* CdZnSeTe (P3m1): SCAN+rVV10 formation energy -0.54 eV per atom